Computed values

a free-standing (100) film of 8 cation layers cut from tetragonal (P42/nmc) Hf0.5Zr0.5O2, indexed on a 3.6 × 3.6 × 5.2 Å cell, Hf and Zr in alternate planes, with 1 H2O taken up on each face per 37 Å² cell by r²SCAN+rVV10 (remark: not checked against measurements; it may have no barrier to the lower form; only metastable) → average bond length of 3-fold coordinated surface O 2.10 angstrom, average Bader charge of surface O_3c -1.31 e, average metal–OH bond length of surface μ_1-OH 2.02 angstrom, average q_Bader of surface OH bound to 1 cation -0.68 e, ⟨M–OH⟩ bond length for surface OH shared by 2 metal centers 2.21 angstrom, Bader group charge averaged over surface OH species with 2-fold cation coordination -0.71 e